DFT results

Ni2PTe2 (P63/mmc), two-dimensional crystal, 3 layers
functional: r2SCAN+D3(BJ)
density of states within about 0.2 eV of the Fermi level: 0.499 states/eV per atom

MnCo5Ga4 (P4/mmm)
functional: DFT-r2SCAN
remark: doubtful
density of states within about 0.2 eV of the Fermi level: 0.356 states/eV per atom
spin polarisation near the Fermi level: 12.72 %
largest spin moment on one atom: 3.357 μB

alpha-OsP4 (P21/c), (010) surface, 18.7 Å film
functional: DFT-HSE06
ionization potential: 5.78 eV

CdZn5SeTe5 (P3m1), Sb substituting for Se, 1 in 4
functional: EV93
remark: doubtful: the moment doesn't fit the electron count, so bands are partly filled on this k-mesh
net spin moment of the cell: 0.779 μB
largest spin moment on one atom: 0.176 μB